crystal & symmetry & theory & remark & result \\
\hline
NiPtIr6 & P4/nmm & PBEsol & - & magnetization M 0.1 μB/atom \\
In6S2OSe6 & Imm2, No. 44 & SCAN & doubtful: it includes the strain energy of another functional's geometry & formation enthalpy -0.7 eV per atom \\